Simulation summary

Task: estimate the RPBE on rescaled rev-vdW-DF2 geometries result for subsurface B_i at the Si-terminated hexagonal MoSi₂(10-11) surface (1.4 B/nm², most stable site at a depth of 2.15–4.3 Å) (remark: the same calculation in rev-vdW-DF2 missed its lab check on pure metals).
Answer: absorption energy of B relative to BH₃(g) − 3/2 H₂(g) (negative = exothermic) 0.54 eV and energy difference ΔE with respect to B at the surface adsorption site 1.20 eV

Q: What does BEEF-vdW on rescaled rev-vdW-DF2 geometries give for interstitial N in the subsurface of Al-terminated Al₃Ti(110) (1.4 N/nm², most stable site at a depth of 2.15–5 Å) (remark: the same calculation in rev-vdW-DF2 missed its lab check on pure metals)?
A: The absorption energy of N relative to NH₃(g) − 3/2 H₂(g) (negative = exothermic) is 0.13 eV and the energy difference ΔE with respect to N at the surface adsorption site is 0.53 eV.

Q: What does BEEF-vdW on rescaled rev-vdW-DF2 geometries give for subsurface Cl_i at the Si-terminated C49-TiSi₂(021) surface (axes a < c < b, 1.2 Cl atoms/nm², most stable site up to 2.37 Å deep) (remark: the same calculation in rev-vdW-DF2 missed its lab check on pure metals; the real surface would probably be partly covered by its own adatoms; metastable, as a structure with a displaced host atom lies over 1 eV lower)?
A: The ΔE_abs = E(host + Cl) + ½ E(H₂, gas) − E(host) − E(HCl, gas) is 5.59 eV and the energy difference ΔE with respect to Cl at the surface adsorption site is 6.86 eV.

Task: estimate the RPBE on rescaled rev-vdW-DF2 geometries result for subsurface interstitial C under the Sc-terminated ScSi(010) surface (axes c < a < b, 1.7 C atoms/nm², most stable site 2.15 to 4.3 Å deep) (remark: the same calculation in rev-vdW-DF2 missed its lab check on pure metals; run without spin, though it may be magnetic).
Answer: carbon absorption energy from CH₄ gas with release of 2 H₂ to the gas phase (positive = endothermic) 2.38 eV and energy difference ΔE with respect to C at the surface adsorption site -0.41 eV

Q: What does RPBE on rescaled rev-vdW-DF2 geometries give for interstitial N in the subsurface of Si-terminated NbSi₂(10-12) (N in its lowest-energy position at depths up to 2.15 Å, 1.0 atoms nm⁻²) (remark: the same calculation in rev-vdW-DF2 missed its lab check on pure metals)?
A: The absorption energy of N relative to NH₃(g) − 3/2 H₂(g) (negative = exothermic) is 1.44 eV and the energy difference ΔE with respect to N at the surface adsorption site is 1.44 eV.

Q: What does RPBE on rescaled rev-vdW-DF2 geometries give for an interstitial B atom beneath the Nb(110) surface (B in its lowest-energy position at depths up to 2.15 Å, 1.6 atoms nm⁻²) (remark: the same calculation in rev-vdW-DF2 missed its lab check on pure metals)?
A: The absorption energy of B relative to BH₃(g) − 3/2 H₂(g) (negative = exothermic) is -0.98 eV and the energy difference ΔE with respect to B at the surface adsorption site is -0.25 eV.

Task: estimate the RPBE on rescaled rev-vdW-DF2 geometries result for an interstitial O atom beneath the Ru(10-11) surface (1.5 O/nm², most stable site at a depth of 2.15–4.3 Å) (remark: the same calculation in rev-vdW-DF2 missed its lab check on pure metals).
Answer: reaction energy for H₂O(g) → O(absorbed) + H₂(g) (negative if exothermic) 3.81 eV and energy difference ΔE with respect to O at the surface adsorption site 4.10 eV

Q: What does BEEF-vdW on rescaled rev-vdW-DF2 geometries give for subsurface interstitial F under the Rh(110) surface (1.6 F atoms/nm², most stable site up to 2.15 Å deep) (remark: the same calculation in rev-vdW-DF2 missed its lab check on pure metals; a host atom moved far off its site)?
A: The ΔE_abs = E(host + F) + ½ E(H₂, gas) − E(host) − E(HF, gas) is 3.85 eV and the energy difference ΔE with respect to F at the surface adsorption site is 4.04 eV.